{"compound": "Pt4 Rh3 Zn2", "space_group": "C2/m, monoclinic", "method": "r²SCAN", "binding energy per atom relative to free atoms (SOC included) [eV per atom]": 4.61}
{"compound": "RbNaPtS2", "space_group": "Cmc21", "method": "r²SCAN", "binding energy per atom relative to free atoms (SOC included) [eV per atom]": 3.59}
{"compound": "hafnium oxysulfide (HfOS)", "space_group": "P4/nmm, tetragonal", "method": "r²SCAN", "binding energy per atom relative to free atoms (SOC included) [eV per atom]": 6.68}
{"compound": "O6 Pt2 Rb2 Zn1", "space_group": "C2/m, monoclinic", "method": "r²SCAN", "binding energy per atom relative to free atoms (SOC included) [eV per atom]": 3.96}
{"compound": "Cl5 P4 S6 Ta1", "space_group": "P-1, triclinic", "method": "r²SCAN+rVV10", "binding energy per atom relative to free atoms (SOC included) [eV per atom]": 3.67}
{"compound": "Ca1 K5 P4 Ta1", "space_group": "Cc, monoclinic", "method": "r²SCAN+rVV10", "binding energy per atom relative to free atoms (SOC included) [eV per atom]": 3.39}
{"compound": "Hf1 Mg1 N2", "space_group": "I4_1/amd, tetragonal", "method": "r²SCAN", "binding energy per atom relative to free atoms (SOC included) [eV per atom]": 6.01}
{"compound": "Pt1 S4 V1", "space_group": "P1, triclinic", "method": "r²SCAN+rVV10", "binding energy per atom relative to free atoms (SOC included) [eV per atom]": 4.46}